monoclinic Al7BN8 (#8), W(Al) center, ordered alloy, Wyckoff position 4b coordinated by 4 N atoms at 1.90 Å on average, in the growth limit that minimizes the defect formation energy, with W and Al chemical potentials of 0 and -2.23 eV referenced to the pure elements by r²SCAN with HSE06 band edges (remark: the host itself is unstable; the chemical potentials are unsure; not checked against measurements) -> ΔEf(q = +2) with the Fermi energy at the VBM -2.67 eV, ΔEf(q = +1) with the Fermi energy at the VBM 0.03 eV, ΔEf(q = 0) with the Fermi energy at the VBM 3.56 eV, ΔEf(q = -1) with the Fermi energy at the VBM 7.46 eV, ΔEf(q = -2) with the Fermi energy at the VBM 12.14 eV, midgap formation energy 2.42 eV
polar orthorhombic (Pca21) HfO2 with Ti on 6.25% of the cation sites, (111) layer strained biaxially by -3%, random alloy modelled by a single Hf30Ti2O64 SQS, no domain walls, long axis as 1 and polarization direction as 3, fluorite taken as the nonpolar reference by r²SCAN+rVV10 -> clamped-ion contribution to the piezoelectric constant e33 0.64 C/m2, piezoelectric tensor component e33, internal-displacement contribution -2.69 C/m2, clamped-ion elastic constant C33 488 GPa
CoSi2 (Fm-3m), free-standing 1.13 nm thick (110) film, 6 atomic layers, with 5 F atoms/nm² adsorbed in an ordered layer on the top face by r²SCAN (remark: this method missed its lab check on elements' work functions) -> WF (avg. of top and bottom faces) 5.26 eV
bixbyite indium sesquioxide (#206), P(In) center, 24d site, coordinated by 6 O at 2.19 Å on average, elemental reservoirs by r²SCAN with HSE06 band edges (remark: not checked against measurements) -> midgap formation energy -2.29 eV, defect charge state q (EF at midgap) 2 e
Ru(CH3C(O)CHC(CH2)O)(acac)(CO)2 adsorbed on Ru(10-15), acac: acetylacetonate by rev-vdW-DF2 -> d(C–H) in the adsorbate 1.15 Å, longest Ru–O bond in the adsorbed species 2.22 Å, longest Ru–C bond in the adsorbed species 1.95 Å
glassy HfO2, one Kr atom, deepest energy well in a single cell, centered 2.45 Å from the closest atom of the undisturbed matrix, with a closest contact of 2.68 Å between Kr and O by rev-vdW-DF2 on r²SCAN+rVV10 geometries (remark: not checked against measurements; a learned potential made the glass) -> gas insertion energy E_ins (w.r.t. the free gas, negative for binding) 1.41 eV
gas-phase dissociation TaCl3(OiPr)⁻ → TaCl2(OiPr)⁻ + Cl by ωB97M-V//ωB97X-D3(BJ) (remark: not checked against measurements; spin-contaminated) -> dissociation energy D_0 5.10 eV
zincite (zinc(II) oxide), Ga(Zn)-Na(Zn) pair, in the q = 0 charge state by r²SCAN -> atoms-in-molecules (AIM) charge of one oxygen atom 1.2 Å from the defect's center -1.30 e, O Bader charge averaged over 2 atoms located 2.5 Å from the center of the defect -1.29 e, O Bader charge averaged over 2 atoms located 2.7 Å from the center of the defect -1.29 e, atoms-in-molecules (AIM) charge of one zinc atom 2.8 Å from the defect's center 1.27 e, atoms-in-molecules (AIM) charge of one oxygen atom 3.4 Å from the defect's center -1.29 e, O Bader charge averaged over 2 atoms located 3.6 Å from the center of the defect -1.28 e
Au (Fm-3m), Si on Au's site at the intrinsic stacking fault on (111) by r²SCAN (VASP) -> relaxation volume far from the fault -1.9 Å^3
gas-phase electron-impact dissociative ionization e + C2H5 → CH3⁺ + CH2 + 2e, parent molecule: ethyl radical by B2GP-PLYP-D3(BJ)//ωB97X-D3(BJ) (remark: not checked against measurements) -> thermochemical threshold at 0 K 13.96 eV
amorphous Ga2O3, Ga atom (neighbours O at 1.86, 1.87 and 1.87 Å; H at 1.53 Å; nearest metal Ga at 2.95 Å; 1.53 Å from the defect) at an O vacancy holding one H (charge 0; as H on metal; the missing O was bonded to 3 Ga; nearest metals Ga at 1.8 Å, Ga at 2.0 Å, Ga at 2.1 Å, Ga at 3.2 Å and Ga at 3.4 Å) by HSE06 on r²SCAN geometries (remark: not checked against measurements; a learned potential made the glass; this method's Ga and In couplings were 30 to 70% too small in two measured radicals; the isotropic part lacks core polarization; this form is never the stable one in HSE06) -> ⁶⁹Ga Fermi-contact hyperfine constant 214 MHz, smallest-magnitude ⁶⁹Ga A-tensor principal value 202 MHz, intermediate-magnitude principal component of the gallium-69 hyperfine interaction 203 MHz, ⁶⁹Ga hyperfine coupling Azz (largest-magnitude principal value) 236 MHz
clean (100) surface of ZrN by PBEsol on r²SCAN+rVV10 geometries -> work function Φ 2.43 eV
alpha-quartz silicon dioxide, C(O)-Ge(Si) pair, charge 0, spin 1, about C1 symmetry, nucleus: O with 1 Si at 1.61 Å and 1 Ge at 1.74 Å, 2.96 Å from the atom with the most spin by HSE -> a_iso(¹⁷O) -8.07 MHz, A_dip(¹⁷O) (A∥ = A_iso + 2A_dip) -2.63 MHz, nuclear quadrupole coupling constant of ¹⁷O -6.42 MHz, quadrupolar asymmetry parameter ηQ 0.37, Voronoi atomic spin population ρ 0.032 electrons, spin-up minus spin-down s occupation in the atom's PAW sphere 0.002 electrons
nickel disilicide, densely packed step exposing a triangular microfacet (step B) on the (111) facet, fluorite structure, unreconstructed, terrace ending in a whole Si-Ni-Si layer, one layer high, from the vicinal (331) surface with terraces 7.7 Å wide, third lowest-energy edge termination in PBEsol at midway chemical potentials, whose least coordinated atom is Si with 4 neighbours, with 1 more Si atom per period than the crystal and its terraces would have by GGA-PBEsol (remark: the same calculation in r2SCAN+rVV10 missed its lab check) -> step formation energy per period at chemical potentials midway between the elemental limits 982 meV, step formation energy β per unit length (chemical potentials halfway between the elemental limits) 257.5 meV/Å, ledge energy per edge period in equilibrium with a pure nickel reservoir 1320 meV, ledge energy per edge period in equilibrium with a pure silicon reservoir 644 meV
amorphous oxide of In and Zn in the atomic ratio 1:1, O atom (neighbours Zn at 2.02 Å (which has 3 O), Zn at 2.03 Å (5 O), In at 2.06 Å (5 O), In at 2.15 Å (5 O); 2.67 Å from the defect) at an O vacancy (charge 0; the missing O was bonded to 3 In and 1 Zn; nearest metals Zn at 1.8 Å, In at 2.0 Å, In at 2.5 Å, In at 2.7 Å and Zn at 2.8 Å) by LAK with a full core hole on r²SCAN geometries (remark: such values missed their lab check; a learned potential made the glass) -> E_onset(with defect) − E_onset(without defect) for the same atom's O K-edge absorption -0.42 eV, O K-edge NEXAFS centroid shift referenced to the same atom without the defect 0.00 eV
interstitial H atom in the vicinity of the a-Al2O3/a-InGaZn4O7 interface, 0.8 Å from interface 1 in a-Al2O3, bonded to 1 O for q = +1 and to 1 Ga for q = -1, EF at the VBM of a-InGaZn4O7, relative to H2 molecules by r²SCAN (remark: one site in one model; not checked against measurements) -> ΔEf, charge state +1 -1.73 eV
a regular Si-Si bond near the interface of nitrided SiO2 on Si(001), 1.2 Å into the Si from interface 1, total charge 0, reaction: Si-Si + HCl → Si-Cl + H-Si by RPBE + transition-state theory with a kT/h prefactor (remark: one path at one site in one model; a route with other bond changes is lower; more than one step, with one saddle converged; not checked against measurements) -> log₁₀ of the forward reaction rate (s⁻¹) including zero-point energy at 125 °C -11.0, log₁₀ of the forward reaction rate (s⁻¹) including zero-point energy at 400 °C -1.0, log10 k_−1 (k_−1 in s⁻¹, reverse step, ZPE-corrected) at 125 °C -5.1, log10 k_−1 (k_−1 in s⁻¹, reverse step, ZPE-corrected) at 400 °C 2.5
bare Pt(111), reaction MoO2Cl2 → MoO2Cl* + Cl*, 1.07 nm² cell, gas at 10 Pa by transition-state theory on optB88-vdW//r²SCAN+rVV10 (remark: r2SCAN+rVV10 missed its lab check on sticking probabilities; a higher saddle may lie on the way; a lower path may exist; its electronic state is in doubt; the adsorbed molecule has a nearly broken bond; the product can fall back, so it assumes a further step that takes 1 s) -> log10 of the net rate per site in s⁻¹ at 150 °C, for this reaction in the absence of competing ones 1.2, log10 of the net rate per site in s⁻¹ at 250 °C, for this reaction in the absence of competing ones -1.4, log10 of the net rate per site in s⁻¹ at 350 °C, for this reaction in the absence of competing ones -3.3, log10 of the net rate per site in s⁻¹ at 450 °C, for this reaction in the absence of competing ones -4.6
gas-phase reaction GeCl3(NH2) → GeCl2(NH2) + Cl by a collision-limit estimate on PBE0-D3(BJ) (remark: not checked against measurements) -> upper limit of log10 k∞ (k∞ in s⁻¹) at 200 °C -23.7, upper limit of log10 k∞ (k∞ in s⁻¹) at 300 °C -16.6, upper limit of log10 k∞ (k∞ in s⁻¹) at 400 °C -11.6
bare amorphous InGaZnO4, W atom (bonded to 6 F, and to O of the surface) of intact adsorbed WF6, coverage 0.86 per nm² by r²SCAN on r²SCAN+rVV10 geometries (remark: one small patch, and a learned potential made the glass; partly dissociated, with a bond stretched by over 18%; a bond of the surface opens; less sure, as electrons probably drifted into a level that the hole pulls down) -> final-state partial charge on W from Bader analysis, including the charge of the core hole 3.15 e, increase in the adsorbate's Bader electron population with the core hole (an overestimate of the charge transfer) 0.50
gaseous SbOCl2, name: dichlorooxoantimony by ωB97X-D3(BJ) -> Sb-O internuclear distance 1.940 Å, centre-to-ligand Sb–Cl distance 2.317 Å, Cl–Sb–Cl interatomic angle 96 °, angle between the Sb–Cl and Sb–O bonds 98 °
β-Si3N4(0001) covered with NH2 (6.0 nm⁻²) and NH (6.0 nm⁻²), band of the torsion of NH2 bonded to Mo (one mode per cell) at the reacting site after the step N-MoCl4* + NH3 → N-MoCl3(NH2)* + HCl (earlier: MoCl5 binds at N-H and loses Cl as HCl; one surface proton had also moved), 1.5 nm² surface cell by r²SCAN+rVV10 (remark: not checked against measurements; the product may have lower forms; less sure, as it couples to atoms that were held) -> infrared intensity I⊥ (per cell, field perpendicular to the surface plane) 1.0 km/mol
an isolated pair of neutral N and Ca atoms, lowest electronic state found, relative to the separate atoms by scalar-relativistic Hartree-Fock (remark: not checked against measurements) -> interaction energy ΔE_int at 0.9 Å 43.31 eV, interaction energy ΔE_int at 1 Å 27.13 eV, interaction energy ΔE_int at 1.1 Å 17.66 eV, interaction energy ΔE_int at 1.2 Å 12.18 eV, interaction energy ΔE_int at 1.3 Å 8.762 eV, interaction energy ΔE_int at 1.4 Å 6.390 eV
V_O in a-In-Ga-Zn-O (In:Ga:Zn = 4:1:1), mean value for oxygen sites that each bond to 3 indium atoms by r²SCAN (remark: a learned potential made the glass; not checked against measurements) -> site energy relative to the O-site mean in charge state +2 -0.11 eV
Si(001)-(2×1):H surface, apart from the reacting sites, reaction PH2C(CH3)3(g) → PHC(CH3)3* + H* (dissociative adsorption) at neighbouring atoms of two dimers in one row (bare Si and bare Si), 2.36 nm² supercell by RPBE//r²SCAN+rVV10 (remark: not checked against measurements) -> pre-reaction adsorption energy, negative when bound -0.74 eV, energy of the product relative to the separated reactants -1.81 eV
gaseous CuO2, name: copper dioxide by binary-encounter-Bethe (BEB) theory on Hartree-Fock orbitals with an ωB97M-V threshold (remark: not checked against measurements; its ionization threshold is unsure; Hartree-Fock's electronic state may differ from DFT's; a ground state's spin is unsure) -> Maxwellian EII rate coefficient at kT_e = 2 eV 6e-17 m³/s, Maxwellian EII rate coefficient at kT_e = 3 eV 5.9e-16 m³/s, Maxwellian EII rate coefficient at kT_e = 5 eV 4.6e-15 m³/s, Maxwellian EII rate coefficient at kT_e = 10 eV 2.8e-14 m³/s
the gas-phase dissociation Sb2 → Sb + Sb, parent molecule: diantimony by CCSD(T)//ωB97X-D3(BJ) (remark: not checked against measurements) -> 0 K bond dissociation energy 2.60 eV
the first transition state in the aqueous cleavage of the Si-N bond of Si(NH2)2F-NHSiH3 (a cluster model of silicon nitride) by water (helped by H2SO4), 3 further explicit waters, etchant at 1 mol/L, its parts already together, associative path; at this point: Si-O forms by B3LYP-D4/C-PCM -> Si–N_LG distance (LG: leaving group) 1.687 Å, imaginary frequency magnitude 35 cm-1, r(Si–O, forming) 2.752 Å, attack angle relative to the bond to the leaving group 79 °
gas-phase reaction Ru(C2H5)Cp(CO)2 + Si(OH)4 → Ru(OSi(OH)3)(C2H5)(CO)2 + CpH, second reactant: a molecular model of a silanol, in a model with no Si-H; surface modeled: silica by PBE0-D3(BJ)//ωB97X-D3(BJ) (ωB97X-V for some structures) (remark: not checked against measurements; the new group bends back onto the metal, which a surface may not allow) -> ΔH_rxn at 298 K 129.1 kJ mol⁻¹
4H-SiC (P63mc), As on Si's site next to N on C's site, 4H polytype, charge +1, spin 1/2, on the hexagonal site of C and the quasi-cubic site of Si, about Cs symmetry, nucleus: N with 3 Si at 1.80 to 1.81 Å, part of the defect, 2.39 Å from the atom with the most spin by r²SCAN on HSE06 geometries (remark: in a test radical the isotropic part was over 25% off the all-electron value) -> isotropic part of the nitrogen-14 hyperfine tensor 77.7 MHz, ¹⁴N anisotropic hyperfine constant b (A∥ = a + 2b) 12.4 MHz
Ge-substituted ZrO2 (monoclinic, P21/c) with a Ge cation fraction of 6.25%, film constrained in plane to the (111) net of the polar phase, biaxially strained by 0%, own lowest-energy orientation, alloy modeled by one Zr30Ge2O64 SQS by r²SCAN+rVV10 (remark: the monoclinic phase is strongly distorted) -> mean net Bader charge of Ge 2.51 e, mean net Bader charge of Zr 2.69 e, mean net Bader charge of O -1.34 e
non-crystalline In–Ga–Zn oxide with [In]:[Ga]:[Zn] = 5:1:3, H atom (of a hydroxyl; nearest O at 0.992 and 1.65 Å; its O has In at 2.13 Å (which has 6 O), In at 2.15 Å (4 O), In at 2.31 Å (5 O)) at interstitial H (charge -1; as a hydroxyl; nearest metals Ga at 2.4 Å, In at 2.4 Å, In at 2.7 Å, Ga at 2.9 Å and In at 2.9 Å) by LAK on r²SCAN geometries (remark: such values missed their lab check, which had only other elements; a learned potential made the glass; the structure isn't a minimum in HSE06; metals trap two of the electrons, and in HSE06 such forms are almost never as stable as charge +1; includes a lasting rearrangement of the glass) -> ²H NMR quadrupolar coupling parameter C_Q 0.206 MHz, ηQ 0.10